Within HSE06 + SOC, SbS (space group P3̄m1, No. 164) is found to have a 300 K intrinsic carrier concentration of 1.2e+19 cm⁻³, a 600 K intrinsic carrier concentration of 3.6e+19 cm⁻³ and a 900 K intrinsic carrier concentration of 6.1e+19 cm⁻³.

Within hybrid DFT (HSE06), praseodymium pentaphosphide (space group P2₁/m, No. 11) is found to have a 300 K intrinsic carrier concentration of 5e+14 cm⁻³, a 600 K intrinsic carrier concentration of 2.5e+17 cm⁻³ and a 900 K intrinsic carrier concentration of 2.8e+18 cm⁻³.

Sr₄SbAsO (space group I4mm, No. 107) was studied in r2SCAN + SOC, where its 900 K intrinsic carrier concentration equals 1e+16 cm⁻³.

Within r2SCAN + SOC, AgIn3Sb2Te2 (space group P-4m2) (remark: The undoped crystal's own electrons and holes change the coefficient by 10 μV/K or more up to 10¹⁹ per cm³ at 300 K, up to 10¹⁹ at 600 K and up to 10²⁰ at 900 K, and the second set's often at heavier doping and lower temperature too. Those values, of which some even have their sign reversed, hang on the gap, and on giving electrons and holes the same relaxation time. r2SCAN usually makes a gap too narrow. HSE06 gives these bands a gap of 0.27 eV) is found to have a 300 K intrinsic carrier concentration of 4.4e+17 cm⁻³, a 600 K intrinsic carrier concentration of 2.2e+18 cm⁻³ and a 900 K intrinsic carrier concentration of 6.8e+18 cm⁻³.

Within HSE06 + SOC, RbAuBr3 (space group C2/m) is found to have a 600 K intrinsic carrier concentration of 3.9e+16 cm⁻³ and a 900 K intrinsic carrier concentration of 8.7e+17 cm⁻³.

Cd8Te7Se (space group F-43m) was studied in HSE06 + SOC, where its 600 K intrinsic carrier concentration equals 2.4e+14 cm⁻³ and its 900 K intrinsic carrier concentration equals 1.8e+16 cm⁻³.

DySe2 (space group P4/nmm) was studied in r2SCAN + SOC (remark: The undoped crystal's own electrons and holes change the coefficient by 10 μV/K or more up to 10²⁰ per cm³ at 300 K, up to 10²¹ at 600 K and up to 10²¹ at 900 K, and the second set's often at heavier doping and lower temperature too. Those values hang on the overlap, and on giving electrons and holes the same relaxation time. r2SCAN can close a real gap), where its 300 K intrinsic carrier concentration equals 3.8e+21 cm⁻³, its 600 K intrinsic carrier concentration equals 3.8e+21 cm⁻³ and its 900 K intrinsic carrier concentration equals 3.8e+21 cm⁻³.

Within r2SCAN + SOC, ThOS (space group P4/nmm) is found to have a 900 K intrinsic carrier concentration of 1e+16 cm⁻³.

Within r2SCAN + SOC, Se₂S (space group C2, No. 5) is found to have a 900 K intrinsic carrier concentration of 2.9e+16 cm⁻³.

Within r2SCAN + SOC, ordered CuInTe₁.₅S₀.₅ (space group C2, No. 5) (remark: The undoped crystal's own electrons and holes change the coefficient by 10 μV/K or more up to 10¹⁸ per cm³ at 600 K and up to 10¹⁹ at 900 K, and the second set's often at heavier doping and lower temperature too. Those values, of which some even have their sign reversed, hang on the gap, and on giving electrons and holes the same relaxation time. r2SCAN usually makes a gap too narrow. HSE06 gives these bands a gap of 0.85 eV) is found to have a 300 K intrinsic carrier concentration of 4.4e+15 cm⁻³, a 600 K intrinsic carrier concentration of 3.7e+17 cm⁻³ and a 900 K intrinsic carrier concentration of 2.6e+18 cm⁻³.

CaZn₂As₂ (space group P3̄m1, No. 164) was studied in r2SCAN + SOC (remark: The undoped crystal's own electrons and holes change the coefficient by 10 μV/K or more up to 10¹⁸ per cm³ at 900 K, and the second set's often at heavier doping and lower temperature too. Those values hang on the gap, and on giving electrons and holes the same relaxation time. r2SCAN usually makes a gap too narrow. HSE06 gives these bands a gap of 1.18 eV), where its 600 K intrinsic carrier concentration equals 1.2e+16 cm⁻³ and its 900 K intrinsic carrier concentration equals 3.5e+17 cm⁻³.

Within HSE06 + SOC, Cd₄BeTe₅ (space group I4̄, No. 82) is found to have a 900 K intrinsic carrier concentration of 4.9e+14 cm⁻³.

stannite CuZn2GaSe4 (space group I-42m) was studied in HSE06 + SOC, where its 900 K intrinsic carrier concentration equals 4.7e+14 cm⁻³.

TaFeP (space group Pnma, No. 62) was studied in r2SCAN + SOC (remark: The undoped crystal's own electrons and holes change the coefficient by 10 μV/K or more up to 10²¹ per cm³ at 300 K, up to 10²¹ at 600 K and up to 10²¹ at 900 K, and the second set's often at heavier doping and lower temperature too. Those values, of which some even have their sign reversed, hang on the overlap, and on giving electrons and holes the same relaxation time. r2SCAN can close a real gap. HSE06 gives these bands no gap), where its 300 K intrinsic carrier concentration equals 1.1e+21 cm⁻³, its 600 K intrinsic carrier concentration equals 1.2e+21 cm⁻³ and its 900 K intrinsic carrier concentration equals 1.5e+21 cm⁻³.

Within HSE06 + SOC, SrSbSe₂F (space group P4/nmm, No. 129) is found to have a 300 K intrinsic carrier concentration of 3.4e+18 cm⁻³, a 600 K intrinsic carrier concentration of 1.4e+19 cm⁻³ and a 900 K intrinsic carrier concentration of 3.1e+19 cm⁻³.

Within HSE06 + SOC, CuBeGaSe₃ (space group Cm, No. 8) is found to have a 900 K intrinsic carrier concentration of 7.7e+14 cm⁻³.

Within r2SCAN + SOC, Ca₄GeP₄ (space group P4₂/nmc, No. 137) (remark: The undoped crystal's own electrons and holes change the coefficient by 10 μV/K or more up to 10¹⁹ per cm³ at 600 K and up to 10²⁰ at 900 K, and the second set's often at heavier doping and lower temperature too. Those values, of which some even have their sign reversed, hang on the gap, and on giving electrons and holes the same relaxation time. r2SCAN usually makes a gap too narrow. HSE06 gives these bands a gap of 0.79 eV) is found to have a 300 K intrinsic carrier concentration of 8.3e+15 cm⁻³, a 600 K intrinsic carrier concentration of 1.3e+18 cm⁻³ and a 900 K intrinsic carrier concentration of 9.8e+18 cm⁻³.

Within r2SCAN + SOC, Ba3NF3 (space group P21/m) (remark: The undoped crystal's own electrons and holes change the coefficient by 10 μV/K or more up to 10¹⁸ per cm³ at 900 K, and the second set's often at heavier doping and lower temperature too. Those values hang on the gap, and on giving electrons and holes the same relaxation time. r2SCAN usually makes a gap too narrow. HSE06 gives these bands a gap of 2.27 eV) is found to have a 900 K intrinsic carrier concentration of 2.9e+16 cm⁻³.

Within r2SCAN + SOC, Rb₂P₃ (space group Fmmm, No. 69) (remark: The undoped crystal's own electrons and holes change the coefficient by 10 μV/K or more up to 10¹⁸ per cm³ at 900 K, and the second set's often at heavier doping and lower temperature too. Those values hang on the gap, and on giving electrons and holes the same relaxation time. r2SCAN usually makes a gap too narrow. HSE06 gives these bands a gap of 1.35 eV) is found to have a 600 K intrinsic carrier concentration of 5e+15 cm⁻³ and a 900 K intrinsic carrier concentration of 2.8e+17 cm⁻³.

Ca₅Si₃ (space group I4/mcm, No. 140) was studied in r2SCAN + SOC (remark: The undoped crystal's own electrons and holes change the coefficient by 10 μV/K or more up to 10²¹ per cm³ at 300 K, up to 10²¹ at 600 K and up to 10²¹ at 900 K, and the second set's often at heavier doping and lower temperature too. Those values, of which some even have their sign reversed, hang on the overlap, and on giving electrons and holes the same relaxation time. r2SCAN can close a real gap. HSE06 gives these bands no gap), where its 300 K intrinsic carrier concentration equals 1.9e+20 cm⁻³, its 600 K intrinsic carrier concentration equals 3.4e+20 cm⁻³ and its 900 K intrinsic carrier concentration equals 5.2e+20 cm⁻³.

Within HSE06 + SOC, CaSnS2 (space group P21/m) is found to have a 600 K intrinsic carrier concentration of 5.7e+15 cm⁻³ and a 900 K intrinsic carrier concentration of 1.5e+17 cm⁻³.

Within r2SCAN + SOC, BaAs₃ (space group C2/m, No. 12) (remark: The undoped crystal's own electrons and holes change the coefficient by 10 μV/K or more up to 10²⁰ per cm³ at 300 K, up to 10²⁰ at 600 K and up to 10²⁰ at 900 K, and the second set's often at heavier doping and lower temperature too. Those values, of which some even have their sign reversed, hang on the overlap, and on giving electrons and holes the same relaxation time. r2SCAN can close a real gap) is found to have a 300 K intrinsic carrier concentration of 6.7e+19 cm⁻³, a 600 K intrinsic carrier concentration of 9.3e+19 cm⁻³ and a 900 K intrinsic carrier concentration of 1.3e+20 cm⁻³.

titanium disulphide (space group P6₃mc, No. 186) was studied in HSE06 + SOC, where its 600 K intrinsic carrier concentration equals 2.2e+17 cm⁻³ and its 900 K intrinsic carrier concentration equals 3.9e+18 cm⁻³.

Within r2SCAN + SOC, Ba₄BiSbO (space group I4mm, No. 107) (remark: The undoped crystal's own electrons and holes change the coefficient by 10 μV/K or more up to 10¹⁹ per cm³ at 900 K, and the second set's often at heavier doping and lower temperature too. Those values hang on the gap, and on giving electrons and holes the same relaxation time. r2SCAN usually makes a gap too narrow. HSE06 gives these bands a gap of 0.70 eV) is found to have a 300 K intrinsic carrier concentration of 1.1e+14 cm⁻³, a 600 K intrinsic carrier concentration of 7.7e+16 cm⁻³ and a 900 K intrinsic carrier concentration of 1e+18 cm⁻³.

Within HSE06 + SOC, LaTe3 (space group Cmcm) is found to have a 300 K intrinsic carrier concentration of 4.2e+21 cm⁻³, a 600 K intrinsic carrier concentration of 4.3e+21 cm⁻³ and a 900 K intrinsic carrier concentration of 4.3e+21 cm⁻³.

Within r2SCAN + SOC, Sr₂Sb (space group I4/mmm, No. 139) (remark: The undoped crystal's own electrons and holes change the coefficient by 10 μV/K or more up to 10²⁰ per cm³ at 300 K, up to 10²¹ at 600 K and up to 10²¹ at 900 K, and the second set's often at heavier doping and lower temperature too. Those values, of which some even have their sign reversed, hang on the overlap, and on giving electrons and holes the same relaxation time. r2SCAN can close a real gap. HSE06 gives these bands no gap) is found to have a 300 K intrinsic carrier concentration of 1.4e+20 cm⁻³, a 600 K intrinsic carrier concentration of 2.7e+20 cm⁻³ and a 900 K intrinsic carrier concentration of 4e+20 cm⁻³.

Within r2SCAN + SOC, HgAs₂O₆ (space group P3̄1m, No. 162) is found to have a 900 K intrinsic carrier concentration of 1.6e+16 cm⁻³.

Within r2SCAN + SOC, tetragonal diruthenium trisilicide (remark: The undoped crystal's own electrons and holes change the coefficient by 10 μV/K or more up to 10¹⁸ per cm³ at 600 K and up to 10¹⁹ at 900 K, and the second set's often at heavier doping and lower temperature too. Those values hang on the gap, and on giving electrons and holes the same relaxation time. HSE06 gives these bands a gap of 0.87 eV) is found to have a 300 K intrinsic carrier concentration of 9.6e+14 cm⁻³, a 600 K intrinsic carrier concentration of 4.4e+17 cm⁻³ and a 900 K intrinsic carrier concentration of 5.1e+18 cm⁻³.

arsenopyrite-type rhodium diantimonide was studied in HSE06 + SOC, where its 300 K intrinsic carrier concentration equals 7.2e+17 cm⁻³, its 600 K intrinsic carrier concentration equals 1.1e+19 cm⁻³ and its 900 K intrinsic carrier concentration equals 4.2e+19 cm⁻³.

cobalt triantimonide (space group Im3̄, No. 204) was studied in HSE06 + SOC, where its 600 K intrinsic carrier concentration equals 5.1e+16 cm⁻³ and its 900 K intrinsic carrier concentration equals 1.1e+18 cm⁻³.

BaAuSb (space group P6₃/mmc, No. 194) was studied in r2SCAN + SOC (remark: The undoped crystal's own electrons and holes change the coefficient by 10 μV/K or more up to 10²⁰ per cm³ at 300 K, up to 10²⁰ at 600 K and up to 10²⁰ at 900 K, and the second set's often at heavier doping and lower temperature too. Those values, of which some even have their sign reversed, hang on the overlap, and on giving electrons and holes the same relaxation time. r2SCAN can close a real gap), where its 300 K intrinsic carrier concentration equals 2.5e+19 cm⁻³, its 600 K intrinsic carrier concentration equals 4.1e+19 cm⁻³ and its 900 K intrinsic carrier concentration equals 7e+19 cm⁻³.

Within HSE06 + SOC, BaAl₂Si₂ (space group Pnma, No. 62) is found to have a 300 K intrinsic carrier concentration of 5.5e+19 cm⁻³, a 600 K intrinsic carrier concentration of 8.1e+19 cm⁻³ and a 900 K intrinsic carrier concentration of 1.2e+20 cm⁻³.